DFT results

* HfNb2 in Fd-3m, cubic: SevenNet-l3i5 (machine-learned potential) lowest zone-center optical phonon frequency (negative if imaginary) 69.17 cm⁻¹
* La2NP in R-3m, rhombohedral, +0.5% biaxial strain in the (0001) plane: PET-OMAD-S (machine-learned potential) lowest zone-center optical phonon frequency (negative if imaginary) -73.01 cm⁻¹
* PbFCl in F-43m, cubic: DFT-LDA lowest zone-center optical phonon frequency (negative if imaginary) 51.16 cm⁻¹
* Pt2ZnAg in P4/mmm, -1% biaxial strain in the (001) plane: MACE-MPA-0 (machine-learned potential) lowest zone-center optical phonon frequency (negative if imaginary) 92.42 cm⁻¹
* BSbO4 in P6_422, hexagonal: MACE-MPA-0 (machine-learned potential) lowest zone-center optical phonon frequency (negative if imaginary) -145.6 cm⁻¹
* LiMgH2 in P4/mmm: DFT (PBEsol) lowest zone-center optical phonon frequency (negative if imaginary) -399.3 cm⁻¹
* cubic CaTiO3: SevenNet-l3i5 (machine-learned potential) lowest zone-center optical phonon frequency (negative if imaginary) -142.4 cm⁻¹
* CaHgOS in P63mc, +0.8% biaxial strain in the (0001) plane: DFT (PBEsol) lowest zone-center optical phonon frequency (negative if imaginary) 21.40 cm⁻¹
* InB4N5 in R3m, rhombohedral: SevenNet-0 (machine-learned potential) (remark: doubtful: it relaxed to a cell whose proportions differ from the given one's by over 8%) lowest zone-center optical phonon frequency (negative if imaginary) 58.09 cm⁻¹
* ordered Si0.5Ge0.5 in Pmm2, orthorhombic, +1.5% biaxial strain in the (001) plane: GFN1-xTB (tight binding) lowest zone-center optical phonon frequency (negative if imaginary) 63.24 cm⁻¹
* WRu3O8 in R-3: MACE-MPA-0 (machine-learned potential) lowest zone-center optical phonon frequency (negative if imaginary) 56.55 cm⁻¹
* NbB2 in P6/mmm, hexagonal, on the lattice of ZrB2: r2SCAN meta-GGA lowest zone-center optical phonon frequency (negative if imaginary) 333.7 cm⁻¹
* TaSbO5 in Pm, monoclinic, -4.5% biaxial strain in the (001) plane, other dimensions held: DFT (PBEsol) lowest zone-center optical phonon frequency (negative if imaginary) 80.39 cm⁻¹, mean clamped-ion dielectric constant 4.712, directionally averaged long-wavelength refractive index 2.171
* AlTaN2O in C2/m, monoclinic: SevenNet-l3i5 (machine-learned potential) lowest zone-center optical phonon frequency (negative if imaginary) -66.85 cm⁻¹
* BeZn3Te4 in P3m1, +3.6% shear strain between [1-100] and [0001]: DFT (PBEsol) lowest zone-center optical phonon frequency (negative if imaginary) 32.85 cm⁻¹
* ordered Sb0.5P1.5Ga0.75Al0.25 in P1, triclinic: PET-OMat-S (machine-learned potential) lowest zone-center optical phonon frequency (negative if imaginary) 48.41 cm⁻¹
* NbZr2SnO8 in Amm2, orthorhombic: MACE-MPA-0 (machine-learned potential) lowest zone-center optical phonon frequency (negative if imaginary) -75.79 cm⁻¹
* BaNCSCl in P2_1/m, monoclinic, +3% uniaxial strain along [010]: DFT (PBE) lowest zone-center optical phonon frequency (negative if imaginary) 56.04 cm⁻¹, mean clamped-ion dielectric constant 3.307, directionally averaged long-wavelength refractive index 1.818
* γ-CuCl, +4.5% uniaxial strain along [110]: r2SCAN meta-GGA lowest zone-center optical phonon frequency (negative if imaginary) 146.1 cm⁻¹
* 4H-ZnS, -1.5% biaxial strain in the (0001) plane: DFT (PBE) lowest zone-center optical phonon frequency (negative if imaginary) 52.58 cm⁻¹, mean clamped-ion dielectric constant 5.885, directionally averaged long-wavelength refractive index 2.426, birefringence (ne − no) 0.039; vs lab value: unstrained ZnS (phase not stated): electronic permittivity 5.2; unstrained ZnS (wurtzite, P63mc): size of the birefringence 0.004 (single crystal, at 1400 nm); unstrained ZnS (zincblende, F-43m): refractive index 2.4 (300 K)
* half-Heusler NiTiSb: PET-OMat-S (machine-learned potential) lowest zone-center optical phonon frequency (negative if imaginary) 203.6 cm⁻¹
* WC in Fm-3m, cubic, -1.5% biaxial strain in the (110) plane: r2SCAN+D3(BJ)-ATM+SOC lowest zone-center optical phonon frequency (negative if imaginary) 387.6 cm⁻¹
* SrAgSF in P4/nmm, tetragonal, -3.6% uniaxial strain along [001]: DFT (PBEsol) lowest zone-center optical phonon frequency (negative if imaginary) 47.32 cm⁻¹
* TiNbO4 in P-4m2, tetragonal: SevenNet-l3i5 (machine-learned potential) lowest zone-center optical phonon frequency (negative if imaginary) 15.84 cm⁻¹